Calculated properties

r²SCAN run on AcCl2F (P63/mmc) finished: electronic permittivity = 2.97
r²SCAN run on Si2O3ClF (P3) finished: electronic permittivity = 2.06